DFT results

ZnMg5O6 (R3) by SevenNet-l3i5 (machine-learned potential) (remark: without LO-TO splitting) => top zone-centre optical mode 526 1/cm